DFT results

When the Al-F pair (Al on Ru's site and F off-centre on a vacant Ru site) in hexagonal Ru in P6$_{3}$/mmc, hexagonal (96-site cell, d$_{pair}$ = 1.86 Å, site-to-site distance 2.65 Å, 2 host neighbors in common, CN(F–Ru) = 2) is calculated with r2SCAN, the nearest F–Ru separation is 2.19 Å and the displacement of F from the ideal lattice site is 0.96 Å.